DFT results

We ran SCAN on TaP (space group I41md, no. 109) (-1.5% biaxial strain in the (100) plane) and found that its atomic volume is 15 Å³/atom.
We ran MACE-MPA-0 (machine-learned potential) on VPdSi (space group Pnma, no. 62) and found that its softest optical mode frequency at q = 0 (negative if unstable) is 93.87 cm^-1.
We ran r2SCAN+rVV10 on HfNbSe4 (space group P-3m1, no. 164) and found that its elastic stiffness constant C33 is 42.72 GPa, its elastic stiffness constant C44 is 14.02 GPa and its ν_VRH is 0.213.
When Ba3SSe2 (space group P-3m1, no. 164) (-1% biaxial strain in the (11-20) plane) is calculated with r2SCAN meta-GGA, the energy difference ΔE with respect to the unstrained lattice is 1.911 meV per atom and the average in-plane normal stress (+ tensile, − compressive) is -0.799 GPa.
We ran MACE-MPA-0 (machine-learned potential) on In4Al3P4As3 (space group R3m, no. 160) (at 1 GPa) and found that its atomic volume is 25 Å³/atom.
We ran PET-MAD-S 1.6 (machine-learned potential) on HfZnBi (space group I4/mmm, no. 139) and found that its formation energy from the elements is -0.2 eV atom⁻¹.
We ran Stillinger-Weber (force field) on Cd2Zn4S5Te (space group P3, no. 143) (-4.5% biaxial strain in the (0001) plane) and found that its energy difference ΔE with respect to the unstrained lattice is 48.60 meV per atom and its average in-plane normal stress (+ tensile, − compressive) is -7.798 GPa.
When Hf4Ru5Zn (space group P4/mmm, no. 123) is calculated with PET-MAD-S 1.6 (machine-learned potential), the formation energy from the elements is -0.7 eV atom⁻¹.